We ran DFT (PBE) on SnGeSi2O8 (space group Pm) (+1% biaxial strain in the (010) plane) and found that its lattice parameter a is 4.460 Å, its cell parameter along the b axis is 2.876 Å, its unit-cell edge length c is 9.075 Å, its calculated density is 5.357 g cm⁻³, its average nearest-neighbor distance is 1.868 Å and its shortest bond length from O to its first coordination sphere is 1.827 Å.
When GeSi4C5 (space group I-4m2) (on the lattice of SnSi4C5) is calculated with r2SCAN meta-GGA, the CBM effective mass is 0.30 m0.
We ran r2SCAN meta-GGA on HfW2MoN4 (space group P-3m1, no. 164) (biaxially strained by +1.2% in the (11-20) plane) and found that its density of states within about 0.2 eV of the Fermi energy is 0.345 states/eV per atom, its E_strained − E_unstrained is 6.503 meV/atom and its mean biaxial stress (tension positive) is 8.491 GPa.
We ran r2SCAN meta-GGA on HfTi2N3 (space group I4/mmm, no. 139) (remark: doubtful: it includes the strain energy of another functional's geometry) and found that its E_form is -1.98 eV per atom.
We ran WC on a sheet of PbO (+2.4% uniaxial strain in its plane, at right angles to a shortest lattice vector) and found that its CBM effective mass is 0.38 m0.
When NaScTe2 (space group I4/mcm, no. 140) is calculated with MACE-MPA-0 (machine-learned potential), the E_form is -1.03 eV per atom.
When MgMo4Al (space group C2/m, no. 12) (biaxially strained by -1.2% in the (001) plane) is calculated with r2SCAN meta-GGA, the density of states within about 0.2 eV of the Fermi energy is 0.698 states/eV per atom, the E_strained − E_unstrained is 3.707 meV/atom and the mean biaxial stress (tension positive) is -2.951 GPa.
When Zn3S2Se (space group P3m1, no. 156) (biaxially strained by -4.5% in the (0001) plane) is calculated with PET-MAD-S 1.6 (machine-learned potential), the E_strained − E_unstrained is 40.50 meV/atom and the mean biaxial stress (tension positive) is -7.401 GPa.
We ran r2SCAN meta-GGA on RbLi2Sb (space group Fm-3m, no. 225) and found that its CBM effective mass is 0.44 m0.
When Zr2Ta3C5 (space group C2/m) is calculated with MACE-MPA-0 (machine-learned potential), the average volume per atom is 11.9 A^3/atom.
When rock-salt TaC is calculated with PBE+SOC, the density of states within about 0.2 eV of the Fermi energy is 0.322 states/eV per atom and the mean Fermi speed is 9.389 10⁵ m/s.
When CaZrPd4As2 (space group R-3m) (at 2 GPa) is calculated with SevenNet-0 (machine-learned potential), the average volume per atom is 17.6 A^3/atom.
We ran r2SCAN+rVV10 on HfMoSe3Te (space group P3m1, no. 156) and found that its lattice parameter a is 3.511 Å, its unit-cell edge length c is 13.44 Å, its calculated density is 7.396 g cm⁻³ and its average nearest-neighbor distance is 2.639 Å.
We ran rev-vdW-DF2 on SnCdO2 (space group P4/nmm, no. 129) and found that its calculated density is 5.424 g cm⁻³, its average nearest-neighbor distance is 2.255 Å, its lattice parameter a is 4.140 Å, its unit-cell edge length c is 9.399 Å and its mean bond length between the Cd site and its 4 nearest neighbours is 2.201 Å.
When GaAlNAs (space group P3m1, no. 156) (biaxially strained by +0.8% in the (0001) plane) is calculated with DFT (PBE), the density of states within about 0.2 eV of the Fermi energy is 0.100 states/eV per atom.
We ran MACE-MPA-0 (machine-learned potential) on LaGeNO2 (space group Pmma, no. 51) and found that its average volume per atom is 12.0 A^3/atom.
When TiSi3O8 (space group C2/m, no. 12) is calculated with DFT (PBEsol) (remark: doubtful: it includes the strain energy of another functional's geometry), the E_form is -2.76 eV per atom.
We ran GLLB-SC on In6Ga2Se5S3 (space group P3m1, no. 156) and found that its m_h* (harmonic average over directions) is 0.280 m0.
We ran Stillinger-Weber (force field) on a sheet of WMoS4 (-0.75% biaxial strain in its plane) and found that its E_strained − E_unstrained is 1.453 meV/atom and its average in-plane stress (tensile positive) is -1.127 N/m.
We ran PBE+D3(BJ) on LiGaBr4 (space group Cmmm) (on the lattice of LiAlBr4) and found that its softest optical mode frequency at q = 0 (negative if unstable) is -71.84 cm-1.
We ran r2SCAN+D3(BJ)-ATM on K2TaNbO6 (space group P4/mmm, no. 123) (shear strain of +1.8% between the [001] and [100] directions) and found that its E_strained − E_unstrained is 1.345 meV/atom and its shear stress τ is 1.888 GPa.
We ran EAM (force field) on PdNi (space group P-3m1, no. 164) and found that its isotropic shear modulus μ (Hill approximation) is 48.01 GPa, its VRH Young's modulus is 130.1 GPa, its elastic constant C11 is 230.2 GPa, its elastic constant C12 is 133.9 GPa, its elastic constant C13 is 95.85 GPa and its elastic constant C33 is 234.5 GPa.
We ran AM05 on BaYO3 (space group Imma) and found that its theoretical E_g is 0.00 eV.
We ran DFT (PBE) on TiNiSi4 (space group R-3m) and found that its average volume per atom is 14.8 A^3/atom.
When MoVN2 (space group P4/mmm, no. 123) is calculated with PBEsol+SOC, the mean Fermi speed is 4.389 10⁵ m/s.
When Pt6GeSi2 (space group P-6, no. 174) is calculated with r2SCAN meta-GGA, the E_form is -0.56 eV per atom.
When NaCr2S4 (space group P2/m, no. 10) is calculated with DFT (PBEsol), the average volume per atom is 19.2 A^3/atom.
When Ti (space group R-3m, no. 166) is calculated with r2SCAN meta-GGA (remark: doubtful: it includes the strain energy of another functional's geometry), the total energy with respect to the P6/mmm structure is 42.37 meV/atom.
When Au3Al2GaSe6 (space group Cm) is calculated with DFT (PBEsol), the E_form is -0.29 eV per atom.
We ran GFN1-xTB (tight binding) on SnSi4C5 (space group P3m1, no. 156) (+4.5% strain along [11-20], no Poisson relaxation) and found that its CBM effective mass is 0.74 m0.
When Be2CrCo (space group Fm-3m, no. 225) is calculated with DFT-LDA (remark: doubtful: it includes the strain energy of another functional's geometry), the E_form is -0.02 eV per atom.
When Te2SeO9 (space group P-3m1, no. 164) is calculated with SCAN, the theoretical E_g is 0.00 eV.